Al(iBu)3 adsorbed on bare Cu(111), coverage 0.67 per nm², intact by r²SCAN+rVV10 (remark: this method missed its lab check) → electronic adsorption energy ΔE<sub>ads</sub>, exothermic negative -1.84 eV
CH<sub>2</sub>CHCHCO on the (211) surface of iridium by rev-vdW-DF2 (remark: this method missed its lab check) → adsorbate binding energy (negative = attractive) -3.54 eV, formation energy (gas-phase references: CH<sub>4</sub>, H<sub>2</sub>O, H<sub>2</sub>) 2.88 eV
CoCp(CO)2 adsorbed on TiN(111), with a full layer of O in the places of the next N, and H on one O in three, molecularly adsorbed at 1.08 per nm² by rev-vdW-DF2 (remark: not checked against measurements; an idealized termination) → electronic adsorption energy ΔE<sub>ads</sub>, exothermic negative -0.84 eV
ZrCl<sub>4</sub> over Ru(0001) partly covered by a (2×2) O adlayer of one-quarter monolayer in hcp threefold hollows, molecularly adsorbed at 0.99 per nm² by vdW-DF2 (remark: not checked against measurements) → electronic adsorption energy ΔE<sub>ads</sub>, exothermic negative -1.70 eV
Al(CH<sub>3</sub>CH(CH<sub>3</sub>)O)(CH<sub>3</sub>)<sub>2</sub> on the Al-terminated γ-TiAl(110) surface by RPBE//rev-vdW-DF2 (remark: the same calculation in rev-vdW-DF2 missed its lab check) → adsorbate binding energy (negative = attractive) -0.74 eV, ΔE<sub>f</sub> [Al(s), CH<sub>4</sub>(g), H<sub>2</sub>O(g), H<sub>2</sub>(g) reference] 2.55 eV
AlMe2(OiPr) adsorbed on Ge(100)-(2×1), with one H on each dimer atom, molecularly adsorbed at 0.78 per nm² by rev-vdW-DF2//r²SCAN+rVV10 (remark: not checked against measurements; counts from the monomer, though the vapour can be largely dimers; at best metastable, as a reacted form is lower in r2SCAN+rVV10) → electronic adsorption energy ΔE<sub>ads</sub>, exothermic negative -0.54 eV
OH adsorbed on the clean Pd(111) surface, molecularly adsorbed at 0.95 per nm² by vdW-DF2 (remark: the same calculation in r2SCAN+rVV10 missed its lab check) → electronic adsorption energy ΔE<sub>ads</sub>, exothermic negative -2.36 eV
AlMeCl2 adsorbed on bare monoclinic ZrO2(-111), molecularly adsorbed at 0.75 per nm² by RPBE-D3//r²SCAN+rVV10 (remark: not checked against measurements; counts from the monomer, though the vapour can be largely dimers) → electronic adsorption energy ΔE<sub>ads</sub>, exothermic negative -2.70 eV
BH<sub>3</sub> on the (111) surface of nickel by optB88-vdW//rev-vdW-DF2 (remark: the same calculation in rev-vdW-DF2 missed its lab check) → adsorbate binding energy (negative = attractive) -2.11 eV
OH on NH<sub>2</sub>/H-terminated Si(100)-(2×1), one of each per dimer, with the NH<sub>2</sub> groups all on one side of the dimer row, molecularly adsorbed at 0.85 per nm² by rev-vdW-DF2//r²SCAN+rVV10 (remark: not checked against measurements; a bond of the surface opens) → electronic adsorption energy ΔE<sub>ads</sub>, exothermic negative -3.03 eV
BH3 adsorbed on bare Mo(110), coverage 0.89 per nm², intact by rev-vdW-DF2 (remark: the same calculation in r2SCAN+rVV10 missed its lab check; counts from the monomer, though the vapour can be largely dimers) → electronic adsorption energy ΔE<sub>ads</sub>, exothermic negative -2.97 eV
SiF<sub>2</sub> bound to hydroxylated α-Al<sub>2</sub>O<sub>3</sub>(0001), areal density of bridging OH 15.3/nm², molecularly adsorbed at 0.73 per nm² by ωB97M-V//r²SCAN+rVV10 (remark: not checked against measurements) → electronic adsorption energy ΔE<sub>ads</sub>, exothermic negative -1.36 eV
atomic Cl adsorbed on Rh(111) precovered with 4.0 Cl per nm², 1.01 nm² cell by rev-vdW-DF2 (remark: this method missed its lab check on clean surfaces) → adsorbate binding energy (negative = attractive) -3.26 eV, ΔE<sub>ads</sub> relative to the clean surface (positive = weaker adsorption) 0.34 eV
ScCp3 adsorbed on Al/Sc-terminated Al3Sc(111) by RPBE//rev-vdW-DF2 (remark: the same calculation in rev-vdW-DF2 missed its lab check) → adsorbate binding energy (negative = attractive) -0.22 eV, formation energy relative to Sc(s), CH<sub>4</sub>(g) and H<sub>2</sub>(g) 16.85 eV
MeSO3H adsorbed on amorphous SiO2 with 4.1 Si-CH3 per nm², coverage 0.69 per nm², intact by HSE06-D3//r²SCAN+rVV10 (remark: not checked against measurements; one small patch, and a learned potential made the glass) → electronic adsorption energy ΔE<sub>ads</sub>, exothermic negative -0.88 eV
CH<sub>3</sub>NCH<sub>2</sub> on Al/Rh-terminated RhAl(110) by rev-vdW-DF2 (remark: this method missed its lab check) → adsorbate binding energy (negative = attractive) -1.34 eV, formation energy (gas-phase references: CH<sub>4</sub>, NH<sub>3</sub>, H<sub>2</sub>) 1.77 eV
NH<sub>3</sub> on clean GaSb(110), molecularly adsorbed at 0.63 per nm² by HSE06-D3//r²SCAN+rVV10 (remark: the same calculation in r2SCAN+rVV10 missed its lab check) → electronic adsorption energy ΔE<sub>ads</sub>, exothermic negative -1.24 eV
Ti(OMe)4 adsorbed on hydroxylated monoclinic HfO2(-111), with 2.3 terminal OH and 2.3 bridging OH per nm², molecularly adsorbed at 0.76 per nm² by ωB97M-V//r²SCAN+rVV10 (remark: not checked against measurements; counts from the monomer, though the vapour can be largely dimers; a bond of the surface opens) → electronic adsorption energy ΔE<sub>ads</sub>, exothermic negative -3.92 eV
AlMe2Cl adsorbed on GaN(10-10), with one OH on each top Ga and one H on each top N, molecularly adsorbed at 1.01 per nm² by rev-vdW-DF2//r²SCAN+rVV10 (remark: not checked against measurements; counts from the monomer, though the vapour can be largely dimers) → electronic adsorption energy ΔE<sub>ads</sub>, exothermic negative -1.69 eV
WBr5 adsorbed on W(110) by rev-vdW-DF2 (remark: this method missed its lab check; some starts fell apart, so it may be short-lived) → adsorbate binding energy (negative = attractive) -6.15 eV, formation energy relative to W(s), HBr(g) and H<sub>2</sub>(g) -7.07 eV
EtOH adsorbed on bare β-Si3N4(0001), molecularly adsorbed at 0.67 per nm² by ωB97M-V//r²SCAN+rVV10 (remark: not checked against measurements; the surface is metastable, as it has a lower form; at best metastable, as a reacted form is lower in r2SCAN+rVV10) → electronic adsorption energy ΔE<sub>ads</sub>, exothermic negative -0.52 eV
C<sub>2</sub>H<sub>4</sub>/graphene (freestanding), molecularly adsorbed at 0.77 per nm² by rev-vdW-DF2//r²SCAN+rVV10 → electronic adsorption energy ΔE<sub>ads</sub>, exothermic negative -0.19 eV
EtSH adsorbed on bare C54-TiSi2(001), molecularly adsorbed at 0.64 per nm² by r²SCAN+rVV10 (remark: not checked against measurements; the thin slab distorts; the surface is metastable, as it has a lower form) → electronic adsorption energy ΔE<sub>ads</sub>, exothermic negative -1.21 eV
ZnEt2 adsorbed on a free monolayer of WS2, coverage 0.72 per nm², intact by RPBE-D3//r²SCAN+rVV10 (remark: not checked against measurements) → electronic adsorption energy ΔE<sub>ads</sub>, exothermic negative -0.63 eV
GaMe3 adsorbed on amorphous Si2N2O with 1.7 NH2, 3.4 OH and 3.4 NH per nm², molecularly adsorbed at 0.85 per nm² by HSE06-D3//r²SCAN+rVV10 (remark: not checked against measurements; one small patch, and a learned potential made the glass; the surface is metastable, as it has a lower form) → electronic adsorption energy ΔE<sub>ads</sub>, exothermic negative -1.02 eV
Al(C<sub>2</sub>H<sub>5</sub>)Cl<sub>2</sub> on Al/Ir-terminated IrAl(110) by r²SCAN+rVV10//rev-vdW-DF2 (remark: the same calculation in rev-vdW-DF2 missed its lab check) → adsorbate binding energy (negative = attractive) -2.27 eV, ΔE<sub>f</sub> [Al(s), CH<sub>4</sub>(g), HCl(g), H<sub>2</sub>(g) reference] -2.93 eV
HNMe2 adsorbed on Si0.5Ge0.5(100)-(2×1), with one Cl on each dimer atom, molecularly adsorbed at 0.82 per nm² by ωB97M-V//r²SCAN+rVV10 (remark: not checked against measurements; one random arrangement of the alloy; a bond of the surface opens) → electronic adsorption energy ΔE<sub>ads</sub>, exothermic negative -0.69 eV
O<sub>2</sub> on the hydroxylated (111) surface of cubic bixbyite In<sub>2</sub>O<sub>3</sub>, 3.4 bridging OH nm⁻², molecularly adsorbed at 0.56 per nm² by ωB97M-V//r²SCAN+rVV10 (remark: not checked against measurements) → electronic adsorption energy ΔE<sub>ads</sub>, exothermic negative -0.20 eV
pyridine adsorbed on bare α-MoO3(010), molecularly adsorbed at 0.77 per nm² by RPBE-D3//r²SCAN+rVV10 → electronic adsorption energy ΔE<sub>ads</sub>, exothermic negative -0.31 eV
CoCp(CO)2 adsorbed on 4H-SiC(0001), with one OH on each top Si atom, molecularly adsorbed at 1.02 per nm² by HSE06-D3//r²SCAN+rVV10 (remark: not checked against measurements; an idealized termination) → electronic adsorption energy ΔE<sub>ads</sub>, exothermic negative -0.57 eV
MoCl<sub>3</sub> adsorbate on a Mo/Si-terminated (110) slab of tetragonal MoSi<sub>2</sub> by optB88-vdW//rev-vdW-DF2 (remark: the same calculation in rev-vdW-DF2 missed its lab check) → adsorbate binding energy (negative = attractive) -4.72 eV, formation energy relative to Mo(s), HCl(g) and H<sub>2</sub>(g) -3.93 eV
Al(CH3)3 adsorbed on Al-terminated RuAl(100) precovered with 1.2 (EtCp) per nm², surface cell area 1.61 nm² by RPBE//rev-vdW-DF2 (remark: the same calculation in rev-vdW-DF2 missed its lab check on clean surfaces; the search may have missed a lower arrangement of the layer) → adsorbate binding energy (negative = attractive) -0.13 eV